Computed values

GaAl5Sb3As3 (space group P3m1) by GGA-PBEsol (remark: doubtful) -> lattice thermal conductivity κL along c at 300 K 14.06 W/(m K)
Cl2 F1 Pb1 (space group I4/mmm, No. 139) by vdW-DF -> enthalpy of formation -1.34 eV atom⁻¹